DFT results

## Ga3Eu14As9P3 in R3, rhombohedral
PBE+U results
highest spin magnetic moment among all atomic sites: 6.720 Bohr magnetons

## ordered NiGe0.125Si0.875 in Pm, monoclinic, (100) in-plane biaxial strain of -3%
r2SCAN results
density of states within about 0.4 eV of the Fermi energy: 0.258 states/eV per atom
energy relative to the unstrained structure: 19.78 meV per atom
half-trace of the in-plane stress tensor (compression negative): -8.737 GPa

## ordered Sc0.5In0.5N in C2/m, monoclinic, (001) in-plane biaxial strain of +2%
PET-MAD-S 1.6+D3(BJ) (machine-learned potential) results
mean atomic volume: 12.1 Å3/atom

## NbBiPb2O6 in Pmm2, orthorhombic
PBE results
electron effective mass m*: 0.56 m₀

## Mn3CaTe4 in P-3m1, trigonal
PBE results
remark: not the ground state
formation enthalpy: -0.40 eV/atom

## ordered Hf0.5Zr0.5SiO4 in C222, orthorhombic, -1% strain applied along the [100] axis
HSE06@PBE results
theoretical band gap: 5.45 eV

## SbVSe4, isolated sheet
LDA results
density of states within about 0.2 eV of the Fermi energy: 0.489 states/eV per atom
highest spin magnetic moment among all atomic sites: 0.000 Bohr magnetons

## Au3CsO2 in P-3m1, trigonal
vdW-DF-cx results
remark: doubtful: it relaxed to a cell whose proportions differ from the given one's by over 8%
theoretical smallest direct gap: 1.697 eV